AlGaLu6N2 in Fm-3m; rMS-RPBEl (remark: doubtful: the cell isn't fully relaxed); theoretical bandgap energy: 0.00 eV
MgYAuGa in F-43m, +1% uniaxial strain along [110]; HSE06; energy relative to the unstrained structure: 0.526 meV per atom; uniaxial stress σ (positive in tension): 0.825 GPa
Al3B2P3Sb2 in R3m, on the lattice of Al3B2P3As2; rMS-RPBEl; D(E) averaged from about 0.2 eV below to about 0.2 eV above E_F: 0.141 states/eV per atom
CaS5Ti2 in C2; r2SCAN0; theoretical bandgap energy: 1.72 eV